| crystal | system | functional | remark | result |
|---|---|---|---|---|
| tetragonal ZrO₂:Sc,V (P42/nmc, 3.12% Sc and 3.12% V relative to all cations) | stress-free, one quasi-random Zr30ScVO64 cell | HSE06 on r²SCAN+rVV10 geometries | the same calculation in r2SCAN+rVV10 missed its lab check | total energy difference with respect to the polar Pca2_1 polymorph 5.2 meV per formula unit |
| single interstitial Ti atom in a-Cu₅₀Zr₅₀ | relaxed from the largest voids, mean over sites | PBEsol on r²SCAN geometries | the same calculation in r2SCAN missed its lab check; a learned potential made the glass; single hops understate the barrier to diffusion | smallest single-jump activation barrier 0.70 eV |